First-principles data

Q: What does r2SCAN+D3(BJ) give for InGeS3 (C2/m)?
A: The E_f is -0.55 eV/atom.